DFT (PBE) predicts that tetragonal divanadium nitride (110) (#141) (7.0 Å thick film) has an electronic density of states near the Fermi level (within about 0.2 eV) of 0.939 states/eV per atom. DFT-LDA gives orthorhombic iron monoboride (001) (#62) (4.0 Å thick film) an electronic density of states near the Fermi level (within about 0.2 eV) of 0.551 states/eV per atom, a spin polarisation in the vicinity of the Fermi level of -25.99 % and a maximum spin magnetic moment on a single atom of 2.173 Bohr magnetons.